Simulation summary

1. gaseous GeHBr2, name: dibromogermyl radical: ωB97M-V//ωB97X-D3(BJ) Ge 4p share of the orbital emptied by vertical ionization 38 %, Br 4p share of the orbital emptied by vertical ionization 34 %, Ge 4s share of the orbital emptied by vertical ionization 16 %, H 1s share of the orbital emptied by vertical ionization 8 %, root-mean-square radius of the orbital emptied by vertical ionization 2.0 Å
2. gaseous GeMe(OH), name: hydroxo(methyl)germanium: ωB97M-V//ωB97X-D3(BJ) Ge 4p share of the orbital emptied by vertical ionization 36 %, Ge 4s share of the orbital emptied by vertical ionization 22 %, C 2p share of the orbital emptied by vertical ionization 21 %, O 2p share of the orbital emptied by vertical ionization 11 %, share of the orbital emptied by vertical ionization that lies outside the free atoms' occupied shells 4 %, root-mean-square radius of the orbital emptied by vertical ionization 1.8 Å
3. gaseous GeMe2(vinyl), name: dimethyl(vinyl)germanium: ωB97M-V//ωB97X-D3(BJ) Ge 4p share of the orbital emptied by vertical ionization 60 %, C 2p share of the orbital emptied by vertical ionization 19 %, Ge 4s share of the orbital emptied by vertical ionization 10 %, H 1s share of the orbital emptied by vertical ionization 6 %, root-mean-square radius of the orbital emptied by vertical ionization 1.9 Å
4. gaseous GeH(OMe)2, name: hydridodimethoxogermanium: ωB97M-V//ωB97X-D3(BJ) Ge 4p share of the orbital emptied by vertical ionization 38 %, O 2p share of the orbital emptied by vertical ionization 27 %, Ge 4s share of the orbital emptied by vertical ionization 18 %, H 1s share of the orbital emptied by vertical ionization 12 %, share of the orbital emptied by vertical ionization that lies outside the free atoms' occupied shells 4 %, root-mean-square radius of the orbital emptied by vertical ionization 1.8 Å